Computed values

## WCoGe (Pnma)
r2SCAN results
density ρ: 13.20 g/cm³
formation energy ΔEcp relative to the most competing phases: 168 meV per atom
atomisation energy per atom: 5.43 eV/atom
D(EF): 0.60 per eV per atom